Z-phase NbCrN, hafnium-on-niobium substitution, 1-in-8 replacement / SOGGA (remark: doubtful: it includes the strain energy of another functional's geometry) / ΔE_sub: -1.1 eV
Heusler TiCo2Al [Fm-3m], rhenium-on-titanium substitution, 1-in-8 replacement / GGA-PBEsol / ΔE_sub: 2.0 eV